We ran HISS on the tetragonal Ir2AuZn3 (1 1 0) surface [P4/mmm, tetragonal] (8.7 Å slab) and found that its density of states within about 0.2 eV of the Fermi level is 0.279 states/eV per atom.
When the tetragonal TaVSi (1 0 0) surface [P4/nmm, tetragonal] (5.3 Å slab) is calculated with PBEsol, the density of states within about 0.2 eV of the Fermi level is 0.835 states/eV per atom.
When the (0001) surface of Au3In3Sb [R-3] (11.2 Å film) is calculated with r2SCAN (remark: doubtful), the density of states within about 0.2 eV of the Fermi level is 0.365 states/eV per atom.
We ran PBEsol on the cubic Mo3Pd2N (0 0 1) surface [P4_132, cubic] (8.5 Å slab) and found that its density of states within about 0.2 eV of the Fermi level is 0.809 states/eV per atom.
We ran PBEsol on a (110)-cut slab of Y2PtIn (thickness: approx. 10 Å, indexing: ordered cell) and found that its density of states within about 0.2 eV of the Fermi level is 0.677 states/eV per atom.
We ran HISS on the orthorhombic Pd4Cu5 (0 1 0) surface [Immm, orthorhombic] (8.0 Å slab) and found that its density of states within about 0.2 eV of the Fermi level is 0.325 states/eV per atom.
We ran PBEsol on the rhombohedral LaIrNi2 (11-20) surface [R3m, rhombohedral] (6.3 Å slab) and found that its density of states within about 0.2 eV of the Fermi level is 1.040 states/eV per atom.
When the orthorhombic Ca2LaRh (1 1 0) surface [Cmcm, orthorhombic] (7.5 Å slab) is calculated with HSE06, the density of states within about 0.2 eV of the Fermi level is 0.599 states/eV per atom.
We ran PBEsol on the rhombohedral Zr2GaC (11-20) surface [R-3m, rhombohedral] (6.6 Å slab) and found that its density of states within about 0.2 eV of the Fermi level is 0.781 states/eV per atom.
When tetragonal ordered CoIn0.2Al0.8 [P4/mmm, tetragonal] is calculated with HSE06, the density of states within about 0.2 eV of the Fermi level is 0.241 states/eV per atom.
When a (101) film of Nb5Al3 (about 11 Å thick, with Ta for the outermost Nb) is calculated with HSE06, the density of states within about 0.2 eV of the Fermi level is 0.619 states/eV per atom.
We ran vdW-DF3-opt1 on the orthorhombic TaPd6Cu5 (0 1 0) surface [Cmmm, orthorhombic] (17.6 Å slab) and found that its density of states within about 0.2 eV of the Fermi level is 0.322 states/eV per atom.
When Cr3Pd2 [I4/mmm] is calculated with r2SCAN+SOC, the density of states within about 0.2 eV of the Fermi level is 0.937 states/eV per atom.
We ran PBEsol+SOC on a (100)-cut slab of PdNi4 (≈7-Å-thick layer, film plane {211} in the underlying cubic frame, outermost Ni exchanged for Pt) and found that its density of states within about 0.2 eV of the Fermi level is 1.722 states/eV per atom, its largest spin moment on one atom is 0.747 μB and its largest orbital moment on one atom, in size is 0.110 μB.
We ran MS-PBEl on the (100) surface of Cu4Zn4Al [I4/mmm] (7.8 Å film) (remark: doubtful) and found that its density of states within about 0.2 eV of the Fermi level is 0.432 states/eV per atom.
We ran r2SCAN on the (110) surface of NbAlC [P4/nmm] (6.6 Å film) and found that its density of states within about 0.2 eV of the Fermi level is 0.362 states/eV per atom.
When the cubic Te (0 0 1) surface [Pm-3m, cubic] (13.0 Å slab) is calculated with PBEsol, the density of states within about 0.2 eV of the Fermi level is 0.531 states/eV per atom.
We ran PBEsol on a (10-10)-cut slab of Pd6InBi2 (roughly 13 angstroms thick, using the ordered phase's crystallographic axes, outermost palladium atoms replaced by nickel) and found that its density of states within about 0.2 eV of the Fermi level is 0.528 states/eV per atom.
When the (010) surface of WRhPt [Imm2] (9.7 Å film) is calculated with HSE12s, the density of states within about 0.2 eV of the Fermi level is 0.700 states/eV per atom.
When the orthorhombic AuCu2Zn (1 1 0) surface [Pmm2, orthorhombic] (4.3 Å slab) is calculated with HSE06 (remark: doubtful), the density of states within about 0.2 eV of the Fermi level is 0.252 states/eV per atom.
We ran PBEsol on the tetragonal TaFe2Pt (1 0 0) surface [I-4m2, tetragonal] (7.4 Å slab) and found that its density of states within about 0.2 eV of the Fermi level is 1.163 states/eV per atom, its spin polarisation near the Fermi level is -39.05 % and its largest spin moment on one atom is 2.747 μB.
We ran HSE06 on trigonal Ru2RhCo3 [P3m1, trigonal] and found that its density of states within about 0.2 eV of the Fermi level is 0.500 states/eV per atom, its spin polarisation near the Fermi level is -2.02 % and its largest spin moment on one atom is 2.243 μB.
We ran r2SCAN+D3(BJ) on a sheet of ZrSnSe4 [C2/m] (1 layer) and found that its density of states within about 0.2 eV of the Fermi level is 0.141 states/eV per atom.
We ran r2SCAN on the rhombohedral Co2PdNi5 (11-20) surface [R3m, rhombohedral] (6.3 Å slab) and found that its density of states within about 0.2 eV of the Fermi level is 1.067 states/eV per atom, its spin polarisation near the Fermi level is -72.64 % and its largest spin moment on one atom is 2.142 μB.
We ran PBEsol+SOC on the tetragonal CeNbO4 (0 0 1) surface [I4_1/a, tetragonal] (5.6 Å slab) and found that its density of states within about 0.2 eV of the Fermi level is 1.359 states/eV per atom, its largest spin moment on one atom is 0.862 μB and its largest orbital moment on one atom, in size is 0.837 μB.
When a 2D form of monoclinic MoReS4 [Pc, monoclinic] (1L) is calculated with TM, the density of states within about 0.2 eV of the Fermi level is 0.584 states/eV per atom.
When the (100) surface of ZrNb2VN4 [Imm2] (7.4 Å film) is calculated with BLYP, the density of states within about 0.2 eV of the Fermi level is 0.675 states/eV per atom.
When Heusler MnFe2Al [Fm-3m, cubic] is calculated with PBEsol (remark: not the ground state), the density of states within about 0.2 eV of the Fermi level is 0.515 states/eV per atom, the mean Fermi velocity is 1.120 10⁵ m/s, the spin polarisation near the Fermi level is 79.56 % and the largest spin moment on one atom is 2.159 μB.
When monoclinic Pt3Au2Cu4 [C2/m, monoclinic] is calculated with OFR2, the density of states within about 0.2 eV of the Fermi level is 0.406 states/eV per atom.
We ran MS-B86bl on the cubic MgAgSn (1 1 0) surface [F-43m, cubic] (13.7 Å slab) and found that its density of states within about 0.2 eV of the Fermi level is 0.484 states/eV per atom.
We ran LDA on the tetragonal Y3Ag2In (1 0 1) surface [P4/mmm, tetragonal] (6.8 Å slab) and found that its density of states within about 0.2 eV of the Fermi level is 1.002 states/eV per atom.
We ran HSE06 on the monoclinic Ag2In3Sn2 (1 1 0) surface [C2/m, monoclinic] (8.4 Å slab) (remark: doubtful) and found that its density of states within about 0.2 eV of the Fermi level is 0.312 states/eV per atom.